Simulation summary

Lu2Au2In (P4/mbm), (001) top surface, current in that plane and perpendicular to [100], single crystal with fully diffuse surfaces / RPBE + a Boltzmann size-effect model (remark: not checked against measurements; its bulk resistivity comes from a calculation that missed its lab check; the phonons aren't converged; the lattice has imaginary phonons at 295 K in one or more functionals) / resistivity of a 5 nm wide square wire at 295 K 89.4 μΩ·cm / resistivity of a 10 nm wide square wire at 295 K 71.9 μΩ·cm / resistivity of a 20 nm wide square wire at 295 K 63.2 μΩ·cm